First-principles data

Rb2CuCl4·2H2O [P42/mnm, no. 136] by r²SCAN => effective density of valence states at 300 K 3.8e+19 per cm³, distance to the next valence band of its spin 0.21 eV, distance to the valence top of the other spin 0.17 eV
C9H7ClN2S2 [P21] by r2SCAN+rVV10 => nearest neighbours (C–H) 1.08 Å, nearest neighbours (C–N) 1.29 Å, nearest neighbours (C–C) 1.37 Å, nearest neighbours (C–Cl) 1.71 Å, nearest neighbours (C–S) 1.72 Å
Ba2MgPt3Sn4 [P-4m2, no. 115] by r²SCAN => states at the Fermi level per eV per atom of its element (Ba 5d) 0.47, states at the Fermi level per eV per atom of its element (Pt 5d) 0.29, states at the Fermi level per eV per atom of its element (Sn 5s) 0.041, states at the Fermi level per eV per atom of its element (Sn 5p) 0.54
K4Nb2Si8O23 [P-1, no. 2] by HSE06 => computed band gap 5.74 eV
YCoAl [Pnma, no. 62] by r²SCAN => formation energy -0.35 eV per atom
TiFeIrGa [F-43m, no. 216] by HSE06 => sizes of the largest moments within atomic spheres (Fe) 0.81 μB
Ba2Pt5Ag5 [Pmmm, no. 47] by r²SCAN => permittivity at 633 nm (ε1) 0.81, permittivity at 633 nm (ε2) 23
hcp krypton [P63/mmc, no. 194] by r2SCAN+rVV10 => electrons per atom (filled shells, Kr 4p) 6.0, band centre from the valence band top (filled shells, Kr 4p) -0.66 eV
LaRh2SnP [P4/nmm, no. 129] by r²SCAN => electrons per atom (filled shells, La 5d) 2.1, band centre from the Fermi level (filled shells, La 5d) -2.73 eV, electrons per atom (filled shells, La 4f) 0.2, band centre from the Fermi level (filled shells, La 4f) -1.91 eV, electrons per atom (filled shells, Rh 4d) 8.4, band centre from the Fermi level (filled shells, Rh 4d) -2.66 eV
Ca2CoIr3 [R-3m, no. 166] by r²SCAN => site moments (Ca) -0.04 μB, site moments (Co) 1.59 μB, site moments (Ir) 0.14 μB
Co2SnP [Pmmn] by r²SCAN => reflectance (450 nm) 41 %, reflectance (550 nm) 45 %, reflectance (633 nm) 51 %, reflectance (650 nm) 52 %
FrRbTl2Cl8 [I-4, no. 82] by HSE06 => computed band gap 3.84 eV
Yb3SiO [Pnma, no. 62] by r²SCAN => field gradient Vzz (Si) 1.81 ×10²¹ V/m², field gradient's asymmetry (Si) 0.66, field gradient Vzz (O) 0.26 ×10²¹ V/m², field gradient's asymmetry (O) 0.28, quadrupole coupling size (O) 0.162 MHz, highest NQR line (O) 0.048 MHz
LaCuGe [I41md] by r²SCAN => mean Bader charge (La) 1.53 e, mean Bader charge (Cu) -0.46 e, mean Bader charge (Ge) -1.07 e
BaRhZn2Ge [P4/mmm] by r²SCAN => absorption of a small sphere in water (400 to 700 nm) 12 μm²/μm³, absorption of a small sphere in water (700 to 1350 nm) 5.7 μm²/μm³
K2CrPN4 [I-4, no. 82] by r²SCAN => mean Bader charge (K) 0.82 e, mean Bader charge (Cr) 1.82 e, mean Bader charge (P) 3.58 e, mean Bader charge (N) -1.76 e
ZrTi [Pmc21, no. 26] by r²SCAN => plasma frequency 2.06 eV, rms Fermi velocity 2.16 ×10⁵ m/s, resistivity times mean free path 27.6 ×10⁻¹⁶ Ω m², lowest plasma frequency 1.53 eV, highest plasma frequency 2.34 eV, resistivity times mean free path along best axis 19.2 ×10⁻¹⁶ Ω m²
tetragonal BiOCl [P4/nmm] by r2SCAN+rVV10 shifted to the HSE06 gap => refractive index at long wavelengths 2.33, electronic permittivity 5.45, refractive index at 589 nm 2.42, birefringence at long wavelengths 0.164, birefringence at 589 nm 0.182, Abbe number 23; vs experiment: refractive index 2.15 (at 589 nm, 298 K), size of the birefringence 0.03 (bismoclite, at 589 nm)
SrAuGa2Ge [Imm2, no. 44] by r²SCAN => shear modulus 20.0 GPa, Young's modulus 54.6 GPa, Poisson ratio 0.37, density 7.70 g/cm³, hydrostatic bulk modulus 67.5 GPa, universal anisotropy index 0.99
C3H9Cl3GaSb [Pnma, no. 62] by r2SCAN+rVV10 => formation energy -0.44 eV per atom
IrPS [Pca21] by r²SCAN => field gradient Vzz (P) 10.6 ×10²¹ V/m², field gradient's asymmetry (P) 0.02, field gradient Vzz (S) 6.75 ×10²¹ V/m², field gradient's asymmetry (S) 0.06, quadrupole coupling size (S) 11.3 MHz, highest NQR line (S) 5.66 MHz
Ta6WRu5 [Immm, no. 71] by r²SCAN => field gradient Vzz (W) 1.87 ×10²¹ V/m², field gradient's asymmetry (W) 0.84
TlPrP2S7 [P21/c, no. 14] by r2SCAN+rVV10 => nearest neighbours (P–S) 2.00 Å, nearest neighbours (Pr–S) 2.91 Å, nearest neighbours (Tl–S) 3.21 Å
Ba2Mg6CuZn [Fm-3m] by r²SCAN => field gradient Vzz (Ba) 0.00 ×10²¹ V/m², field gradient Vzz (Mg) -2.59 ×10²¹ V/m², field gradient's asymmetry (Mg) 0.00, quadrupole coupling size (Mg) 12.5 MHz, highest NQR line (Mg) 3.74 MHz, field gradient Vzz (Cu) 0.00 ×10²¹ V/m²